Simulation summary

With PBEsol ΔSCF on r2SCAN+rVV10 geometries, we obtain for a surface Rh atom (bonded to 9 Rh, and to N of the adsorbate; 0.1 Å above the adsorbate-free surface's top heavy atom; one of 3 alike) beside reacted NF3 (split into N (on Rh) and 3 × F (on Rh)) on clean Rh(111) surface (coverage = 1.01/nm2) (remark: its lab check passed, but had no case like this; other products may be lower) a Rh 3d5/2 core-level binding energy relative to EF (calibrated against one experimental peak) of 307.23 eV and a ΔBE(Rh 3d5/2) vs. the substrate peak of 0.01 eV.